r²SCAN+rVV10 predicts that Ni2TaTe2Se [P21/m] has a states at the Fermi level per eV per atom of its element (Ni 3d) of 0.74, a states at the Fermi level per eV per atom of its element (Ta 5d) of 0.37, a states at the Fermi level per eV per atom of its element (Te 5s) of 0.006, a states at the Fermi level per eV per atom of its element (Te 5p) of 0.29 and a states at the Fermi level per eV per atom of its element (Se 4p) of 0.42.

r2SCAN meta-GGA gives Al2Cu4Sr3 [C2/m] a states at the Fermi level per eV per atom of its element (Sr 4d) of 0.51, a states at the Fermi level per eV per atom of its element (Cu 3d) of 0.11 and a states at the Fermi level per eV per atom of its element (Al 3p) of 0.76.

r2SCAN meta-GGA predicts that Au9MnMg2 [P4/mmm] has a states at the Fermi level per eV per atom of its element (Mn 3d) of 0.30 and a states at the Fermi level per eV per atom of its element (Au 5d) of 0.092.

r2SCAN meta-GGA predicts that SnMgY2C [P4/mmm] has a states at the Fermi level per eV per atom of its element (Y 4d) of 0.15, a states at the Fermi level per eV per atom of its element (Sn 5s) of 0.002, a states at the Fermi level per eV per atom of its element (Sn 5p) of 0.083 and a states at the Fermi level per eV per atom of its element (C 2p) of 0.064.

r2SCAN meta-GGA gives Ta5Zr [Cmmm] a states at the Fermi level per eV per atom of its element (Zr 4d) of 1.22 and a states at the Fermi level per eV per atom of its element (Ta 5d) of 1.23.

r2SCAN meta-GGA gives AgTeSe2 [I4/mmm] a states at the Fermi level per eV per atom of its element (Ag 4d) of 0.24, a states at the Fermi level per eV per atom of its element (Te 5s) of 0.022, a states at the Fermi level per eV per atom of its element (Te 5p) of 0.72 and a states at the Fermi level per eV per atom of its element (Se 4p) of 0.57.

r2SCAN meta-GGA gives CrVTi [Amm2] a states at the Fermi level per eV per atom of its element (Ti 3d) of 1.36, a states at the Fermi level per eV per atom of its element (V 3d) of 0.99 and a states at the Fermi level per eV per atom of its element (Cr 3d) of 0.81.

r2SCAN meta-GGA predicts that Al2Ni8Sb [C2/m] has a states at the Fermi level per eV per atom of its element (Ni 3d) of 0.87, a states at the Fermi level per eV per atom of its element (Al 3p) of 0.28, a states at the Fermi level per eV per atom of its element (Sb 5s) of 0.088 and a states at the Fermi level per eV per atom of its element (Sb 5p) of 0.30.